Computed values

According to DFT (PBEsol), Lu₂PtAl₃ (R3̄m) has a density of states within about 0.2 eV of the Fermi level of 0.581 states/eV per atom, a shear modulus (Hill average) of 66.73 GPa, a Young's modulus (Hill average) of 167.1 GPa, an elastic constant C11 of 197.1 GPa, an elastic constant C12 of 65.28 GPa and an elastic constant C13 of 67.60 GPa.

According to WC, Nb₂CSb MAX phase has a density of states within about 0.2 eV of the Fermi level of 0.563 states/eV per atom.